formula, space group, case, functional, remark, electron affinity χ [eV], expt.
MgCd2S3, Cmc21, "(010) surface, 3.5 Å film", optPBE-vdW, -, 3.67, -
Al₂Se₃ (aluminium selenide), "Imm2, orthorhombic", "(110)-oriented surface, 14.5 Å thick", HSE06 hybrid DFT, -, 3.70, -
SiC, R3m, "sheet, 3 layers", rVV10, doubtful, 2.91, "SiC (6H, P63mc): electron affinity 3.45 eV"
In₂SSe₂, "C2/m, monoclinic", "two-dimensional structure, 2L", r²SCAN+D3(BJ), -, 4.57, -